First-principles data

crystal	case	functional	remark	relative energy (polar phase set to zero) [meV per 4-atom cell]
SnS-type PbSnSeTe monolayer with Sn and Se on top and Pb and Te on the bottom	PE phase, fully optimized cell	PBEsol	not checked against measurements	30.39
SnS-type monolayer SnGeS2 with Ge and S in the upper half and Sn and S in the lower half	in a form that is relaxed from a start with the two planes slid opposite ways, and the metals close together between the chalcogens, on the polar form's lattice	r2SCAN+rVV10	not checked against measurements	143.48
SnS-type monolayer PbGeS2 with Ge and S in the upper half and Pb and S in the lower half	PE phase, fully optimized cell	LDA	not checked against measurements	77.72